Calculated properties

[optB88-vdW//rev-vdW-DF2] (CH₃)₃CNH₂* → (CH₃)₃CNH* + H* on Mo(110) already carrying 1.8 × 10¹⁴ CH₂CHCHCH₂/cm², supercell area of 1.12 nm² (remark: the same calculation in rev-vdW-DF2 missed its lab check on clean surfaces' barriers; the layer has a lower arrangement that the search missed; any barrier to entering the layer is left out): transition-state energy referenced to the vapor-phase reactant = -0.56 eV
[ωB97M-V/SMD//B3LYP-D4] Si-H bond of Si(SiH₃)₂(OH)-H, a model cluster for silicon, oxidized by aqueous H₂O₂ in the presence of F⁻, extra explicit H2O: 3, etchant: 1 M and preassociated, oxidation: multistep (remark: this method missed its lab check): Δ‡G at 25 °C (greatest increase from the reactants or any preceding local minimum) = 94.6 kJ/mol, base-10 logarithm of the per-bond Eyring rate in s⁻¹ at 25 °C and a pre-associated etchant concentration of 1 mol L⁻¹ = -3.8
[HSE06-D3(BJ)//r²SCAN+rVV10] chlorinated m-HfO₂(1̄11) with 9.2 Cl/nm², reaction Hf* + 4 Cl* + 2 H2O(g) → Hf vacancy + HfCl2(OH)2(g) + 2 HCl(g) at a top Hf atom (originally bonded to 4 O and 3 Cl), 1.31 nm² supercell (remark: r2SCAN+rVV10 missed its lab check on which materials etch; includes the strain of a crowded layer; may include a rearrangement of the surface): overall energy of reaction per atom etched = 2.50 eV
[rev-vdW-DF2] Co(Me-amd)2 adsorbed on Co/Si-terminated CoSi(100) precovered with 3.8 I per nm², 1.56 nm² cell, Me-amd: N,N'-dimethylacetamidinate (remark: the search may have missed a lower arrangement of the layer): q_Bader(ads) = -0.76 e, ΔΦ_ads = -0.73 eV, highest-frequency harmonic mode of the adsorbate = 3098 cm⁻¹
[rev-vdW-DF2] bare tetragonal SrTiO3(001), TiO2-ended, ordered monolayer of the phosphonic acid C8H19O3P (R-PO(OH)2 → RPO3H* + H*, R = octyl, H* on a surface anion) (remark: not checked against measurements; a small difference, which magnifies errors): differential reaction energy per molecule from 2.20 to 3.30 molecules/nm² (negative = favorable) = -4.0 eV
[r2SCAN] amorphous ternary oxide containing gallium and zinc in a mole ratio of 1 to 2, O atom (bonded to 4 Zn; 3.18 Å from the defect) at an O vacancy holding one H (charge +1; as H on metal; the missing O was bonded to 1 Ga and 2 Zn; nearest metals Ga at 1.8 Å, Zn at 1.9 Å, Zn at 2.6 Å, Zn at 3.4 Å and Ga at 3.4 Å) (remark: not checked against measurements; a learned potential made the glass; without the cell's charged background, about 0.2 eV higher per unit of positive charge; with the core hole its sign may differ): O 1s XPS binding energy shift (initial-state approximation) referenced to the mean of all O sites in the defect-free film = -0.23 eV, initial-state O 1s core-level binding energy shift relative to the same atom in the defect-free structure = 0.20 eV
[r2SCAN] polar orthorhombic (Pca21) HfO2 with La on 12.5% of the cation sites and compensating vacancies on 3.12% of the O sites, with the dopants filling adjacent cation planes in turn, normal to the polar phase's c axis, stress-free, Hf28La4O62 cell (remark: not checked against measurements; the polar phase is strongly distorted): mean electronic dielectric constant = 4.66
[rev-vdW-DF2] reaction Ru(acac)2(CO)2* + O* → Ru(CH3C(O)CHC(CH2)O)(acac)(CO)2* + OH* on Ru(10-11), acac: acetylacetonate (remark: this method missed its lab check): barrier height from the separately adsorbed reactants = 1.19 eV